{"compound": "Cu (111), bare", "system": "tetrakis(ethylmethylamido)hafnium adsorbed on a full inhibitor layer of butylphosphonic acid (bound by BuPO3H2 → PC4H10O3* + ½ H2; 5.4 per nm²), less one molecule per cell,, 1.48 nm² periodic slab model", "method": "r²SCAN+rVV10", "remark": "the reference layer relaxed to a lower form", "interatomic distance of the closest molecule–inhibitor hydrogen–hydrogen pair [Å]": 2.27, "vertical position of the precursor's Hf atom relative to the topmost non-hydrogen atom of the unperturbed layer, positive above [Å]": 4.0, "net Bader charge of the adsorbed molecule [e]": 0.01}
{"compound": "Ru (0001), bare", "system": "tetrakis(dimethylamido)hafnium adsorbed on a full inhibitor layer of acetic acid (bound by AcOH → C2H3O2* + ½ H2; 7.6 per nm²), less one molecule per cell,, 1.57 nm² periodic slab model", "method": "r²SCAN+rVV10", "interatomic distance of the closest molecule–inhibitor hydrogen–hydrogen pair [Å]": 2.21, "vertical position of the precursor's Hf atom relative to the topmost non-hydrogen atom of the unperturbed layer, positive above [Å]": 4.0, "net Bader charge of the adsorbed molecule [e]": 0.01}
{"compound": "W (110), bare", "system": "bis(ethylcyclopentadienyl)ruthenium adsorbed on a full inhibitor layer of 3-hexyne (bound by hexyne → C6H9* + ½ H2; 3.4 per nm²), less one molecule per cell,, 1.48 nm² periodic slab model", "method": "r²SCAN+rVV10", "interatomic distance of the closest molecule–inhibitor hydrogen–hydrogen pair [Å]": 2.21, "vertical position of the precursor's Ru atom relative to the topmost non-hydrogen atom of the unperturbed layer, positive above [Å]": 1.8, "net Bader charge of the adsorbed molecule [e]": -0.01}
{"compound": "bare TiN(100) surface", "system": "bis(ethylcyclopentadienyl)ruthenium adsorbed on a full inhibitor layer of hexanethiol (bound by HexSH → C6H13S* + ½ H2; 5.6 per nm²), 1.78 nm² periodic slab model", "method": "r²SCAN+rVV10", "remark": "its electronic state is in doubt", "interatomic distance of the closest molecule–inhibitor hydrogen–hydrogen pair [Å]": 2.20, "vertical position of the precursor's Ru atom relative to the topmost non-hydrogen atom of the unperturbed layer, positive above [Å]": 4.6, "net Bader charge of the adsorbed molecule [e]": 0.00}